First-principles data

harmonic transition-state theory on RPBE//rev-vdW-DF2 run on reaction HCOOH* → HCOO* + H* on Ru(10-15) precovered with 1.2 DMBD per nm², 1.69 nm² cell, dmbd: 2,3-dimethylbutadiene (remark: an adsorbed state may be short-lived) finished: log10(k_f/s⁻¹) at 200 °C = 12.3, log10(k_f/s⁻¹) at 300 °C = 12.6, log10(k_f/s⁻¹) at 400 °C = 12.8
rev-vdW-DF2 run on MoO2(acac)2 on O-precovered Mo(321) (7.8 O per nm²), 1.67 nm² cell, acac: acetylacetonate finished: net Bader charge of the adsorbate = -1.07 e, ΔΦ_ads = -1.07 eV, highest harmonic wavenumber of the adsorbate = 3112 cm-1
PBEsol run on cation-codoped polar orthorhombic HfO2 containing Al (6.25% of cation sites) and W (3.12% of cation sites), zero external stress, single Hf29Al2WO64 SQS cell, concerted ferroelectric switching by O migration across the cation layers via Pbcm (remark: the same calculation in r2SCAN+rVV10 missed its lab check; real films switch at far lower fields) finished: E_c,int from the path's maximum slope, forward direction = 17.0 MV/cm, backward intrinsic coercive field (maximum-slope estimate from the switching path) = 15.5 MV/cm
optB88-vdW//rev-vdW-DF2 run on Si2Cl6 adsorbed on Ni-terminated δ-Ni2Si(100) (axes b < a < c) precovered with 22.9 Ni per nm², A = 1.05 nm² (remark: the same calculation in rev-vdW-DF2 missed its lab check on clean surfaces) finished: chemisorption or physisorption energy (negative if bound) = -1.31 eV, ΔΔE_ads vs. clean surface (positive = weaker binding) = -0.12 eV
r2SCAN+rVV10//rev-vdW-DF2 run on decomposition of adsorbed CH3OH to adsorbed CH3 and adsorbed OH on Hf/N-terminated HfN(100) (remark: not checked against measurements) finished: ΔE of reaction with adsorbates at infinite separation = -2.45 eV
r2SCAN+rVV10 run on (100) ScF3 at the fivefold site, ligand transfer F* + AlCl(CH3)2 → CH3* + AlFCl(CH3), which hands CH3 to a top Sc atom (originally bonded to 5 F; already with 2 CH3 in place of as many F), cell area 1.62 nm² (remark: this method missed its lab check on barriers; a lower path may exist) finished: activation energy E_a, referenced to the adsorbed state = 2.70 eV, E_TS relative to the separated reactants = 0.22 eV
rev-vdW-DF2 run on a bilayer of PtSSe (Se-Pt-S from the bottom) on PtS2 midway between AbC AcB and AbC BaC stacking, sites lettered from the bottom, anions in capitals, strained to a common lattice (remark: not checked against measurements) finished: potential step (top vacuum minus bottom vacuum) = -522.1 mV
rev-vdW-DF2//r2SCAN+rVV10 run on (10-14) MnCl2, reaction Mn(CNCH3)2* + 2 Cl* → Mn vacancy + MnCl2(CNCH3)2(g) at a top Mn atom (originally bonded to 5 Cl), cell area 1.58 nm² (remark: not checked against measurements; a state may be metastable) finished: energy required for desorption of the etch product = 1.99 eV
r2SCAN on r2SCAN+rVV10 geometries run on amorphous Al2O3 with 7.2 F per nm², Cl atom (in Cl2HSi; bonded to Si; one of 2 alike) of reacted SiHCl3 (split into Cl2HSi (on O) and Cl (on Al)), coverage 0.90 per nm² (remark: one small patch, and a learned potential made the glass; the surface is metastable, as it has a lower form; other products may be lower) finished: ground-state partial charge on Cl from Bader analysis = -0.70 e, final-state partial charge on Cl from Bader analysis, including the charge of the core hole = 0.06 e, ΔN_Bader of the adsorbate (core-hole state minus ground state, overestimates charge transfer) = 0.13
r²SCAN run on amorphous In-Ga-Zn oxide (In:Ga:Zn = 1:4:1), O atom (bonded to 3 Ga; 2.95 Å from the defect) at interstitial H (charge +1; as a hydroxyl; nearest metals Ga at 2.4 Å, Ga at 2.4 Å, Ga at 2.8 Å, Zn at 2.9 Å and Ga at 3.0 Å) (remark: not checked against measurements; a learned potential made the glass; without the cell's charged background, about 0.2 eV higher per unit of positive charge; with the core hole its sign may differ) finished: O 1s XPS binding energy shift (initial-state approximation) referenced to the mean of all O sites in the defect-free film = 0.79 eV, initial-state oxygen 1s core-electron binding energy minus that of the same atom without the defect = -0.09 eV
rev-vdW-DF2 run on α-cristobalite SiO2(101) with 4.9 single silanols per nm², band of the antisymmetric Hf-Cl stretch of Cl bonded to Hf (one mode per cell) at the reacting site after the step Ge-O-H* + HfCl4 → Ge-O-HfCl3* + HCl (earlier: GeCl4 binds at O-H and loses Cl as HCl, then H2O replaces the grafted group's Cl with OH, releasing HCl (three times)), 1.6 nm² cell (remark: such values missed their lab check in r2SCAN+rVV10; the product may have lower forms; less sure, as it couples to atoms that were held) finished: vibrational frequency in the harmonic approximation = 297 cm-1
PBEsol at r2SCAN's lattice run on sphalerite (SZn), P at the S position, charge 0, D2d but nearly Td symmetry (remark: the cell may be too small; may depend on the cell's size and k-points) finished: mean P–Zn distance (defect P to 4 Zn neighbours) = 2.308 Å
HSE06 + one-dimensional multiphonon theory run on InGaZnO4 [P2/m], N on O's site next to Si on Ga's site, with its cations ordered, on the O site with 2 Ga + 2 Zn neighbours at a mean 2.03 Å, net spin 1 μB at charge +3 and 0 μB at charge +2 (remark: the pair isn't bound at some charges; such values missed their lab check badly, and real capture can be far faster) finished: electron capture cross-section σ_n at 300 K via direct multiphonon emission, defect charge q = +3 before capture = 1.2e-14 cm², electron capture cross-section σ_n at 150 K via direct multiphonon emission, defect charge q = +3 before capture = 9.1e-15 cm², electron capture cross-section σ_n at 450 K via direct multiphonon emission, defect charge q = +3 before capture = 1.4e-14 cm², nonradiative electron capture coefficient at 300 K, direct multiphonon emission, for a center initially in charge state +3 = 2.7e-07 cm³/s, local Arrhenius activation energy of the electron-capture cross-section σ_n at about 300 K, trap charge +3 before capture = 0.01 eV
DD-PBE0 on HSE06 geometries run on hexagonal La2O3, complex formed by an O-site vacancy and Al at the La position, defect charge -1, S = 1/2, O position (4 × La, d_avg = 2.39 Å), ~Cs point symmetry finished: integrated spin density summed over all Al sites = 0.00 electrons, integrated spin density summed over all La sites = 0.61 electrons, integrated spin density summed over all O sites = 0.39 electrons
r²SCAN run on hexagonal GaN, complex formed by a N-site vacancy and Mn at the Ga position, μ_tot(q = 0) = 5 μB, μ_tot(q = -1) = 4 μB (remark: such energies were too low in their lab check) finished: vertical optical transition energy for electron ionization at q = -1 = 0.73 eV, photon energy of vertical emission on hole capture at charge -1, if radiative = 1.63 eV
RPBE + harmonic transition-state theory on rescaled r2SCAN geometries and vibrations run on IrO2 [P42/mnm], N migration by the interstitial mechanism, at rest N takes a site of O and pushes that atom out, under 1 bar of N2, as if the solution stayed dilute and no compound formed (remark: not checked against measurements) finished: base-10 logarithm of the permeability in atoms per meter per second at 100 °C = -69.4, base-10 logarithm of the permeability in atoms per meter per second at 400 °C = -30.3, base-10 logarithm of the permeability in atoms per meter per second at 800 °C = -12.1
B2GP-PLYP-D3(BJ)//ωB97X-D3(BJ) run on gas-phase dissociative electron attachment e⁻ + Y(OH)(OEt)2 → Y(OH)(OEt)⁻ + OEt (remark: not checked against measurements; a structure keeps a stray imaginary mode) finished: 0 K thermochemical threshold energy = 3.99 eV
PBEsol on HSE06 geometries run on zinc-blende CSi, complex formed by a Si-site vacancy and P at the Si position, 3C polytype, charge -1, spin 1, about Cs symmetry, nucleus: Si with 4 C at 1.83 to 1.91 Å, 3.66 Å from the atom with the most spin, mean of 2 alike finished: integrated spin magnetization in the atom's Voronoi volume = 0.014 electrons
RPBE//rev-vdW-DF2 run on the reaction Al(Me-amd)I* → Al(Me-amd)* + I* on Al/Cu-terminated θ-CuAl2(101), Me-amd: N,N'-dimethylacetamidinate (remark: the top lies below the separated reactants or products) finished: activation barrier relative to the adsorbed reactant = -0.14 eV
RPBE run on Ta-doped Σ3 (112)[1-10] symmetric tilt grain boundary of fcc Ir, 1 solute atom per 0.72 nm² (remark: the same calculation in r2SCAN missed its lab check) finished: solute binding energy at the most stable site relative to a substitutional site in bulk Ir, negative if bound = 0.14 eV
HSE06 on r2SCAN geometries run on a-In-Zn-O (cation ratio In:Zn = 5:1), O atom (bonded to 4 In at 2.08 to 2.53 Å), sample 6, generated by quenching, no defect introduced (remark: such values missed their lab check; a learned potential made the glass) finished: nuclear quadrupole coupling constant C_Q of ¹⁷O = 3.39 MHz
RPBE//rev-vdW-DF2 run on reaction Mo(Cp)* → Mo* + (Cp)* on Mo/Si-terminated tetragonal MoSi2(110) (remark: DFT didn't follow the whole path) finished: activation barrier relative to the adsorbed reactant = 2.66 eV
PBEsol run on cerium-doped tetragonal-phase ZrO2 (P42/nmc), doping level 12.5% of cation sites, polar-phase (001) in-plane lattice, ε_∥ = -2%, this phase in its lowest-energy epitaxial orientation, single quasirandom Zr28Ce4O64 supercell (remark: the same calculation in r2SCAN+rVV10 missed its lab check) finished: energy above the polar Pca2_1 film = -12.0 meV per formula unit
RPBE on rescaled r2SCAN geometries run on Pd2Al3 [P-3m1], free-standing 0.8 nm thick (10-10) film, 7 atomic layers, both faces Al-terminated (remark: this method missed its lab check on elements' work functions) finished: Φ = 3.94 eV
r²SCAN run on a-In-Zn-O (cation ratio In:Zn = 1:3), O atom (bonded to 1 In and 3 Zn; 3.14 Å from the defect) at interstitial H (charge -1; as a hydroxyl; nearest metals Zn at 2.5 Å, Zn at 2.6 Å, Zn at 2.7 Å, Zn at 2.7 Å and Zn at 2.8 Å) (remark: not checked against measurements; a learned potential made the glass; it may ionize in a larger cell; metals trap two of the electrons, and in HSE06 such forms are almost never as stable as charge +1; includes a lasting rearrangement of the glass; without the cell's charged background, about 0.2 eV higher per unit of positive charge; with the core hole its sign may differ) finished: O 1s XPS binding energy shift (initial-state approximation) referenced to the mean of all O sites in the defect-free film = -0.42 eV, initial-state oxygen 1s core-electron binding energy minus that of the same atom without the defect = -0.03 eV
r²SCAN run on Cl-passivated Si(100) (2×1), one Cl per dimer atom, after 6.8 per nm² of Cl-to-F exchange, one impact of a neutral 25 eV Ar atom, 0° incidence, line of flight 1.31 Å from Si located 2.5 Å under the top and 0.63 Å from Si located 3.8 Å under the top, surface temperature 0 K, at the frame of greatest force on the projectile (remark: not checked against measurements; one trajectory, not a mean) finished: potential energy with respect to the substrate at rest and the projectile at infinite separation = 10.25 eV
HSE06 run on substitutional Al on the Si site with added H near the SiO2/Si(001) interface, located in Si, interface 1 at a distance of 3.6 Å (remark: one site in one model; the passivant doesn't stay bonded at the defect) finished: spin-only total magnetic moment of the supercell, charge state -2 = 0.00 Bohr magnetons
HSE06 run on bixbyite In2O3 [Ia-3], Ir on In's site, charge +1, spin 1/2, on the In site with 6 O at a mean 2.18 Å, about Ci symmetry, nucleus: In with 6 O at 2.13 to 2.24 Å, 3.35 Å from the atom with the most spin, mean of 2 alike (remark: the isotropic part lacks core polarization) finished: A_iso(¹¹⁵In) = -15.8 MHz, ¹¹⁵In dipolar hyperfine coupling T (A∥ = A_iso + 2T) = 0.32 MHz
r²SCAN run on P replacing Si at the (101) twin boundary in C54-phase TiSi2, energetically most stable site, solute density 1 per 0.80 nm², a ≤ b ≤ c axis order finished: shortest P-Ti distance from the solute = 2.48 Å, shortest P-Si distance from the solute = 2.52 Å, Bader partial charge of the P impurity atom = -1.21 e, Voronoi volume of the P solute = 13.6 Å3
PBEsol ΔSCF on HSE06 geometries run on HfO2/SiO2/Si0.5Ge0.5(001) (channel strained to Si), O atom (bonded to 1 Si at 1.66 Å and 1 P at 1.66 Å with an angle of 151°; bonded to the added P; 0.1 Å into the Si0.5Ge0.5 from the Si0.5Ge0.5/SiO2 interface at the channel's upper face) at a Si dangling bond (backed by one Ge, one O and one Si) with P in place of the Si (charge 0; 0.5 Å into the Si0.5Ge0.5 from the Si0.5Ge0.5/SiO2 interface at the channel's upper face) in a stack (remark: atoms' shifts narrowly missed their lab check; one small model of the interface; the alloy is an ordered stand-in) finished: defect-induced shift in the O 1s binding energy of the same atom = 0.10 eV, initial-state contribution to the O 1s core-level shift relative to the same atom without the defect = 0.33 eV, core-hole screening contribution to the O 1s shift with respect to the same atom in the absence of the defect = -0.23 eV
PBEsol ΔSCF on r2SCAN+rVV10 geometries run on hydroxylated (-111) surface of monoclinic HfO2 (2.3 terminal OH/nm², 2.3 bridging OH/nm², 2.3 H2O/nm²), F atom (in C4F5; bonded to C; F-C 1.36 Å; one of 3 alike) of reacted hexafluorobutadiene (split into F (on Hf) and C4F5 (on O)), areal coverage of 0.76 per square nanometer (remark: not checked against measurements; other products may be lower) finished: core-level F 1s binding-energy shift (relative to F bonded to C in gaseous C4F6, a weighted mean over 6 such atoms) = -2.38 eV
harmonic transition-state theory on rev-vdW-DF2 run on reaction Sc(N(CH3)2)3* → Sc(N(CH3)2)2* + N(CH3)2* on Al/Sc-terminated Al3Sc(111) precovered with 6.9 CH3 per nm², A = 2.03 nm² (remark: this method missed its lab check on clean surfaces' barriers; getting through the layer probably has a higher barrier; may be too fast, as any rise to the separated fragments isn't counted) finished: log10(k_f/s⁻¹) at 200 °C = 0.5, log10(k_f/s⁻¹) at 300 °C = 2.1, log10(k_f/s⁻¹) at 400 °C = 3.3, log10 γ (reaction probability per gas-phase collision with the surface, no blocking by the layer, 300 °C) = -5.4